DFT results

PBEsol gives Mg3Pt6Co2Ni (C2/m, No. 12) a ΔH_mix relative to MgPt2Ni (Cmmm) and MgPt2Co (Cmmm) of -1.711 meV/atom, a Hill-averaged Poisson ratio of 0.306, a longitudinal wave velocity of the polycrystalline aggregate of 4.580 km/s, an isotropic aggregate VS of 2.421 km/s and a Debye temperature derived from elastic moduli of 334.7 K.